formula, case, functional, remark, result
bare rutile SnO2(110), "ordered monolayer of the thiol C6H5F9S (R-SH → RS* + H*, R = 1H,1H,2H,2H-perfluorohexyl, H* on a surface anion), surface density 2.33 molecules per nm², 1 in each cell", r2SCAN+rVV10 on rev-vdW-DF2 geometries, not checked against measurements; sensitive to the slab's thickness, SAM formation energy per molecule vs the unfunctionalized surface and gas-phase precursor (negative if exothermic) -2.65 eV
aqueous cleavage of the Si-C bond of Si(OH)2-CH2 in the ring Si(OH)2CH2(SiH2CH2) (a cluster model of SiC or SiCO) by HF, "3 additional explicit water molecules, 1 M etchant, associative mechanism", DLPNO-CCSD(T)/CBS//B3LYP-D4 plus ωB97M-V/SMD solvation, this method missed its lab check, ΔG‡ at 25 °C (maximum rise in G from the reactants or any prior minimum) 104.5 kJ/mol; decadic logarithm of the Eyring–Polanyi rate per bond in s⁻¹ at 25 °C with etchant at 1 mol dm⁻³ -5.5